Compound; Space group; Theory; Remark; Highest phonon wavenumber at q = 0 (without LO–TO splitting) [cm-1]
Nb2 Si5 Ta2 W1; R-3m; PET-OMat-S (machine-learned potential); without LO-TO splitting; 382